According to harmonic transition-state theory on RPBE//rev-vdW-DF2, the reaction CO2* → CO* + O* on Ir(111) precovered with 5.8 O per nm² (1.03 nm² cell) (remark: the barrier may be too high, as the path starts above the reactants' lowest state; the reactant is unbound in this method, so this means little) has a log10 of the forward rate constant in s⁻¹ at 200 °C of -3.1, a log10 of the forward rate constant in s⁻¹ at 300 °C of -0.7 and a log10 of the forward rate constant in s⁻¹ at 400 °C of 1.0.

According to harmonic transition-state theory on rev-vdW-DF2, the reaction WO2Cl* → WOCl* + O* on Si-terminated tetragonal WSi2(112) (remark: this method missed its lab check on barriers; the saddle has no imaginary mode on a rigid slab) has a log10 of the forward rate constant in s⁻¹ at 200 °C of 1.0, a log10 of the forward rate constant in s⁻¹ at 300 °C of 3.1 and a log10 of the forward rate constant in s⁻¹ at 400 °C of 4.5.

At the harmonic transition-state theory on optB88-vdW//rev-vdW-DF2 level, CH₃NH₂* dissociation to CH₂NH₂* and H* on the Mo/N termination of β-Mo₂N(001) (remark: the same calculation in rev-vdW-DF2 missed its lab check on barriers) shows a log10 of the forward rate constant in s⁻¹ at 200 °C of 3.9, a log10 of the forward rate constant in s⁻¹ at 300 °C of 5.3, a log10 of the forward rate constant in s⁻¹ at 400 °C of 6.3 and a log10 of the reactive uptake coefficient per gas-surface collision at T = 300 °C of 0.0.

According to harmonic transition-state theory on RPBE//rev-vdW-DF2, the reaction AlH(Me-amd)* → AlH* + Me-amd* on Al-terminated RuAl(100) (Me-amd: N,N'-dimethylacetamidinate) has a log10 of the forward rate constant in s⁻¹ at 200 °C of 11.4, a log10 of the forward rate constant in s⁻¹ at 300 °C of 11.6, a log10 of the forward rate constant in s⁻¹ at 400 °C of 11.8 and a log10 of the backward rate constant in site⁻¹ s⁻¹ at 300 °C and unit coverages of 7.6.

According to harmonic transition-state theory on optB88-vdW//rev-vdW-DF2, the bond scission of adsorbed CHCC that gives CH* and C2* on Si-terminated MoSi₂(112) with the tetragonal crystal structure (remark: the same calculation in rev-vdW-DF2 missed its lab check on barriers; the surface itself rearranges; a much lower path may exist) has a log10 of the forward rate constant in s⁻¹ at 200 °C of -9.2, a log10 of the forward rate constant in s⁻¹ at 300 °C of -5.3, a log10 of the forward rate constant in s⁻¹ at 400 °C of -2.6 and a log10 of the backward rate constant in site⁻¹ s⁻¹ at 300 °C and unit coverages of 1.4.

At the harmonic transition-state theory on optB88-vdW//rev-vdW-DF2 level, the bond scission of adsorbed BHI that gives BH* and I* on molybdenum (321) (remark: the same calculation in rev-vdW-DF2 missed its lab check on barriers) shows a log10 of the forward rate constant in s⁻¹ at 200 °C of 12.5, a log10 of the forward rate constant in s⁻¹ at 300 °C of 12.5, a log10 of the forward rate constant in s⁻¹ at 400 °C of 12.5 and a log10 of the backward rate constant in site⁻¹ s⁻¹ at 300 °C and unit coverages of -1.4.

At the harmonic transition-state theory on rev-vdW-DF2 level, the reaction Co(CO)(NO)* → Co(NO)* + CO* on Co/Si-terminated CoSi(100) precovered with 15.4 Si per nm² (1.17 nm² cell) (remark: this method missed its lab check on clean surfaces' barriers; the surface itself rearranges; the layer rearranges into a higher form than its reference, and a lower one may exist) shows a log10 of the forward rate constant in s⁻¹ at 200 °C of 2.0, a log10 of the forward rate constant in s⁻¹ at 300 °C of 4.4 and a log10 of the forward rate constant in s⁻¹ at 400 °C of 6.0.

At the harmonic transition-state theory on rev-vdW-DF2 level, the reaction cod* → cyclo[CCH2CH2CHCHCH2CH2CH]* + H* on Al-terminated θ-CuAl2(001) (cod: 1,5-cyclooctadiene) (remark: this method missed its lab check on barriers) shows a log10 of the forward rate constant in s⁻¹ at 200 °C of -0.5, a log10 of the forward rate constant in s⁻¹ at 300 °C of 1.7, a log10 of the forward rate constant in s⁻¹ at 400 °C of 3.3, a log10 of the backward rate constant in site⁻¹ s⁻¹ at 300 °C and unit coverages of 2.0 and a log10 of the reactive uptake coefficient per gas-surface collision at T = 300 °C of -5.0.

According to harmonic transition-state theory on optB88-vdW//rev-vdW-DF2, the surface reaction Rh(PF₃)₄_ads → Rh(PF₃)₃_ads + PF₃_ads over Rh(111) (remark: the same calculation in rev-vdW-DF2 missed its lab check on barriers) has a log10 of the forward rate constant in s⁻¹ at 200 °C of 11.6, a log10 of the forward rate constant in s⁻¹ at 300 °C of 11.8 and a log10 of the forward rate constant in s⁻¹ at 400 °C of 11.9.

According to harmonic transition-state theory on optB88-vdW//rev-vdW-DF2, the splitting of surface-bound C₆H₆ into surface-bound cyclo[CCHCHCHCHCH] and one H adatom on the (101̄1) face of ruthenium (remark: the same calculation in rev-vdW-DF2 missed its lab check on barriers) has a log10 of the forward rate constant in s⁻¹ at 200 °C of 7.9, a log10 of the forward rate constant in s⁻¹ at 300 °C of 8.8, a log10 of the forward rate constant in s⁻¹ at 400 °C of 9.5, a log10 of the backward rate constant in site⁻¹ s⁻¹ at 300 °C and unit coverages of 7.7 and a log10 of the reactive uptake coefficient per gas-surface collision at T = 300 °C of 0.0.

According to harmonic transition-state theory on RPBE//rev-vdW-DF2, the TaN(101̄1) surface reaction CH₂NH* → CH₂N* + H* (ε phase, N-terminated slab) has a log10 of the forward rate constant in s⁻¹ at 200 °C of -1.1, a log10 of the forward rate constant in s⁻¹ at 300 °C of 1.4, a log10 of the forward rate constant in s⁻¹ at 400 °C of 3.2, a log10 of the backward rate constant in site⁻¹ s⁻¹ at 300 °C and unit coverages of -1.2 and a log10 of the reactive uptake coefficient per gas-surface collision at T = 300 °C of 0.0.

According to harmonic transition-state theory on optB88-vdW//rev-vdW-DF2, the surface step Al(CH₃)₃Cl* + Ti(CH₃)Cl₂* → Ti(CH₃)₂Cl₂* + Al(CH₃)₂Cl* on the aluminum-terminated (110) face of Al₃Ti (remark: the same calculation in rev-vdW-DF2 missed its lab check on barriers; the saddle is only one stage's, and another may be higher; DFT didn't follow the whole path) has a log10 of the forward rate constant in s⁻¹ at 200 °C, per site at unit coverages of 10.9, a log10 of the forward rate constant in s⁻¹ at 300 °C, per site at unit coverages of 11.1 and a log10 of the forward rate constant in s⁻¹ at 400 °C, per site at unit coverages of 11.2.

At the harmonic transition-state theory on r²SCAN+rVV10//rev-vdW-DF2 level, the reaction SiCl3OCH(CH2N(CH3)2)(CH3)* → dmap* + SiCl3* on Si-terminated NiSi2(111) (dmap: 1-dimethylamino-2-propoxide) (remark: the same calculation in rev-vdW-DF2 missed its lab check on barriers; a lower path, on which other bonds change too, may exist; only an estimate, as no saddle converged) shows a log10 of the forward rate constant in s⁻¹ at 200 °C of -6.1, a log10 of the forward rate constant in s⁻¹ at 300 °C of -2.8, a log10 of the forward rate constant in s⁻¹ at 400 °C of -0.6, a log10 of the backward rate constant in site⁻¹ s⁻¹ at 300 °C and unit coverages of -10.0 and a log10 of the reactive uptake coefficient per gas-surface collision at T = 300 °C of -11.1.

According to harmonic transition-state theory on r²SCAN+rVV10//rev-vdW-DF2, the reaction Sc(CH3)Cp2* → ScCp2* + CH3* on Al/Sc-terminated Al3Sc(111) (remark: the same calculation in rev-vdW-DF2 missed its lab check on barriers; the barrier may be far too high, as the path may not begin at the reactant's lowest pose; the saddle is mainly another motion than the bond's breaking) has a log10 of the forward rate constant in s⁻¹ at 200 °C of 5.2, a log10 of the forward rate constant in s⁻¹ at 300 °C of 6.6, a log10 of the forward rate constant in s⁻¹ at 400 °C of 7.6 and a log10 of the backward rate constant in site⁻¹ s⁻¹ at 300 °C and unit coverages of 3.9.

At the harmonic transition-state theory on RPBE//rev-vdW-DF2 level, the bond scission of adsorbed CH₃CH₂CH₂CH₂ that gives CH₃CH₂CH₂CH* and H* on tungsten (110) shows a log10 of the forward rate constant in s⁻¹ at 200 °C of 9.3, a log10 of the forward rate constant in s⁻¹ at 300 °C of 10.0, a log10 of the forward rate constant in s⁻¹ at 400 °C of 10.5 and a log10 of the backward rate constant in site⁻¹ s⁻¹ at 300 °C and unit coverages of 5.2.

At the harmonic transition-state theory on RPBE//rev-vdW-DF2 level, CHNH₂* dissociation into CNH₂* and H* on the Si-terminated C49-TiSi₂(021) surface (a < c < b) shows a log10 of the forward rate constant in s⁻¹ at 200 °C of 4.4, a log10 of the forward rate constant in s⁻¹ at 300 °C of 6.0, a log10 of the forward rate constant in s⁻¹ at 400 °C of 7.0 and a log10 of the backward rate constant in site⁻¹ s⁻¹ at 300 °C and unit coverages of 6.1.

According to harmonic transition-state theory on RPBE//rev-vdW-DF2, the reaction CH3C(CH2)CH3* → CH3C(CH)CH3* + H* on Al/Co-terminated CoAl(110) has a log10 of the forward rate constant in s⁻¹ at 200 °C of 10.3, a log10 of the forward rate constant in s⁻¹ at 300 °C of 10.9, a log10 of the forward rate constant in s⁻¹ at 400 °C of 11.3, a log10 of the backward rate constant in site⁻¹ s⁻¹ at 300 °C and unit coverages of 8.2 and a log10 of the reactive uptake coefficient per gas-surface collision at T = 300 °C of -6.5.

At the harmonic transition-state theory on rev-vdW-DF2 level, Ti(NH)F* dissociation into TiF* and NH* on the N/Ti-terminated TiN(100) surface (remark: this method missed its lab check on barriers) shows a log10 of the forward rate constant in s⁻¹ at 200 °C of -16.7, a log10 of the forward rate constant in s⁻¹ at 300 °C of -11.5, a log10 of the forward rate constant in s⁻¹ at 400 °C of -7.9 and a log10 of the backward rate constant in site⁻¹ s⁻¹ at 300 °C and unit coverages of 8.8.

At the harmonic transition-state theory on rev-vdW-DF2 level, CH₃CHCH₂* dissociation to CH₃CHCH* + H* over the Ru/Si-terminated CsCl-type RuSi(110) slab (remark: this method missed its lab check on barriers) shows a log10 of the forward rate constant in s⁻¹ at 200 °C of 5.6, a log10 of the forward rate constant in s⁻¹ at 300 °C of 6.9, a log10 of the forward rate constant in s⁻¹ at 400 °C of 7.8, a log10 of the backward rate constant in site⁻¹ s⁻¹ at 300 °C and unit coverages of 7.8 and a log10 of the reactive uptake coefficient per gas-surface collision at T = 300 °C of -2.8.

According to harmonic transition-state theory on RPBE//rev-vdW-DF2, the CH₃OH* → CH₃O* + H* step on the Si-terminated RhSi(011) slab (MnP prototype, axes b < a < c) has a log10 of the forward rate constant in s⁻¹ at 200 °C of 10.4, a log10 of the forward rate constant in s⁻¹ at 300 °C of 10.8, a log10 of the forward rate constant in s⁻¹ at 400 °C of 11.0, a log10 of the backward rate constant in site⁻¹ s⁻¹ at 300 °C and unit coverages of 2.7 and a log10 of the reactive uptake coefficient per gas-surface collision at T = 300 °C of -3.2.

According to harmonic transition-state theory on rev-vdW-DF2, Ni/Si-terminated NiSi(111): SiIOC(CH₃)(CHC(CH₃)(O))* -> acac* + SiI* (acac: acetylacetonate) (remark: this method missed its lab check on barriers; the barrier may be too low, as DFT didn't follow the whole path) has a log10 of the forward rate constant in s⁻¹ at 200 °C of 8.4, a log10 of the forward rate constant in s⁻¹ at 300 °C of 9.4, a log10 of the forward rate constant in s⁻¹ at 400 °C of 10.1 and a log10 of the backward rate constant in site⁻¹ s⁻¹ at 300 °C and unit coverages of 3.0.

At the harmonic transition-state theory on r²SCAN+rVV10//rev-vdW-DF2 level, the CH₃CH(CH₃)NCHCNC(CH₂)CH₃ + O → CH₃CH(CH₃)NCHCNC(CH₂)CH₂ + OH reaction with all species adsorbed on Ni(111) (remark: the same calculation in rev-vdW-DF2 missed its lab check on barriers; its magnetic state may differ from rev-vdW-DF2's; the barrier may be too low, as DFT didn't follow the whole path) shows a log10 of the forward rate constant in s⁻¹ at 200 °C, per site at unit coverages of 1.4, a log10 of the forward rate constant in s⁻¹ at 300 °C, per site at unit coverages of 3.4, a log10 of the forward rate constant in s⁻¹ at 400 °C, per site at unit coverages of 4.7 and a log10 of the backward rate constant in site⁻¹ s⁻¹ at 300 °C and unit coverages of 2.8.

According to harmonic transition-state theory on rev-vdW-DF2, the bond scission of adsorbed N(CH₃)₃ that gives CH₃N(CH₂)CH₃* and H* on copper (111) (remark: this method missed its lab check on barriers) has a log10 of the forward rate constant in s⁻¹ at 200 °C of 3.2, a log10 of the forward rate constant in s⁻¹ at 300 °C of 5.0, a log10 of the forward rate constant in s⁻¹ at 400 °C of 6.3, a log10 of the backward rate constant in site⁻¹ s⁻¹ at 300 °C and unit coverages of 9.7 and a log10 of the reactive uptake coefficient per gas-surface collision at T = 300 °C of -4.9.

At the harmonic transition-state theory on rev-vdW-DF2 level, SiCl₂I* -> SiCl₂* + I* on PtSi(011) with Si termination, in the b < a < c setting (remark: this method missed its lab check on barriers) shows a log10 of the forward rate constant in s⁻¹ at 200 °C of 11.3, a log10 of the forward rate constant in s⁻¹ at 300 °C of 11.6, a log10 of the forward rate constant in s⁻¹ at 400 °C of 11.7 and a log10 of the backward rate constant in site⁻¹ s⁻¹ at 300 °C and unit coverages of 7.6.